With r2SCAN, we obtain for the N-doped Σ11(332)[1-10] symmetric tilt grain boundary in bcc Mo (GB solute coverage = 1.07 atoms nm⁻²) (remark: this method missed its lab check) an energy change on moving the solute from its most stable bulk Mo site to the most stable segregation site (negative if bound) of -2.26 eV.